Calculated properties

a mean-field microkinetic model on RPBE//rev-vdW-DF2 (worse than guessing on published processes) gives a thermal ALD process for TiSi2 with a TiF4 dose, then a Si3H8 dose, on Si/Ti-terminated C54-TiSi2(131) (cell axes a < b < c) (doses: 10 Pa for 2 s then 100 Pa for 10 s, with 5 s purges) (remark: this model missed its lab check; some by-products' volatility is assumed) a lower bound of the atomic layer deposition temperature window, scanned over 50–400 °C of 375 °C and a highest temperature of the ALD window, scanned from 50 to 400 °C of 400 °C.

a mean-field microkinetic model on rev-vdW-DF2 (worse than guessing on published processes) predicts that Rh(CH2CHCH2)(CO)2/AlI3/H2 thermal ALD of RhAl (dosed in that order) on Al/Rh-terminated RhAl(110) (doses: 10 Pa for 2 s then 100 Pa for 10 s then 100 Pa for 10 s, with 5 s purges) (remark: this model missed its lab check; the window may not be saturated; the model has no sink for the precursor's carbon, so any that stays limits growth; the precursor may go on decomposing, so the real window may end far lower; the film may be impure; by-products leave only because the model's crowding weakens their binding; the window has gaps) has a lower bound of the atomic layer deposition temperature window, scanned over 50–400 °C of 125 °C.

a mean-field microkinetic model on RPBE//rev-vdW-DF2 (worse than guessing on published processes) predicts that thermal ALD of Ir on Ir(211) using Ir(C2H4)2(acac) and HCOOH (doses: 10 Pa for 2 s then 100 Pa for 10 s, with 5 s purges, acac: acetylacetonate) (remark: this model missed its lab check; every site acts as a step edge in the model; the model has no sink for the precursor's carbon, so any that stays limits growth) has a lower bound of the atomic layer deposition temperature window, scanned over 50–400 °C of 325 °C.

a mean-field microkinetic model on rev-vdW-DF2 (worse than guessing on published processes) predicts that thermal ALD of MoSi2 on Mo/Si-terminated tetragonal MoSi2(110) from MoI4, then SiHCl3, then H2 (doses: 10 Pa for 2 s then 100 Pa for 10 s then 100 Pa for 10 s, with 5 s purges) (remark: this model missed its lab check; growth from the precursor alone may be false; some by-products' volatility is assumed) has a lower bound of the atomic layer deposition temperature window, scanned over 50–400 °C of 200 °C.

a mean-field microkinetic model on r2SCAN+rVV10//rev-vdW-DF2 (worse than guessing on published processes) gives RuF5 + NH3 + H2 thermal ALD of Ru on an Ru(0001) substrate, reactants dosed in the order listed (doses: 10 Pa for 2 s then 100 Pa for 10 s then 100 Pa for 10 s, with 5 s purges) (remark: this model missed its lab check; the window has gaps) a lower bound of the atomic layer deposition temperature window, scanned over 50–400 °C of 75 °C and a highest temperature of the ALD window, scanned from 50 to 400 °C of 400 °C.

a mean-field microkinetic model on RPBE//rev-vdW-DF2 (worse than guessing on published processes) predicts that thermal ALD of W on W(110) from Cp2WH2, then N2O (doses: 10 Pa for 2 s then 100 Pa for 10 s, with 5 s purges) (remark: this model missed its lab check; the precursor already loosens a ligand as it lands; the model has no sink for the precursor's carbon, so any that stays limits growth; saturation is unsure, as dense layers rebuild the surface) has a lower bound of the atomic layer deposition temperature window, scanned over 50–400 °C of 325 °C.

a mean-field microkinetic model on r2SCAN+rVV10//rev-vdW-DF2 (worse than guessing on published processes) predicts that NiCl2 + O2 + NH3 thermal ALD of Ni on an Ni(111) substrate, reactants dosed in the order listed (doses: 10 Pa for 2 s then 100 Pa for 10 s then 100 Pa for 10 s, with 5 s purges) (remark: this model missed its lab check; growth may be false or begin too cold, as the functionals may put it too far downhill; saturation is unsure, as dense layers rebuild the surface) has a lower bound of the atomic layer deposition temperature window, scanned over 50–400 °C of 225 °C and a highest temperature of the ALD window, scanned from 50 to 400 °C of 400 °C.